| formula | symmetry | case | theory | remark | work function φ [eV] |
|---|---|---|---|---|---|
| tetragonal GeP(110) slab | - | slab thickness = 7.5 Å | HSE06 | - | 4.71 |
| LaIrGe(11-20) slab | P63/mmc | slab thickness = 8.5 Å | PBEsol | - | 3.84 |
| LiSrZnF6(11-20) slab | P312 | slab thickness = 5.1 Å | r2SCAN | - | 8.83 |
| Mg2PtSn(0001) slab | P63/mmc | slab thickness = 4.2 Å | r2SCAN | doubtful | 2.58 |
| HfNb5C4(100) slab | C2/m | slab thickness = 6.6 Å | r2SCAN+SOC | - | 4.09 |
| ZrIrP(10-10) slab | P-62m | slab thickness = 22.1 Å | r2SCAN+SOC | - | 3.25 |
| TaRu3(0001) slab | R-3m | slab thickness = 8.8 Å | HSE06 | - | 4.52 |
| CoPd | - | (0001) film, about 8 Å thick ({111} on the underlying cubic axes) | HSE06 | doubtful: the run may have ended in a false, metastable or unconverged electronic or spin state | 4.63 |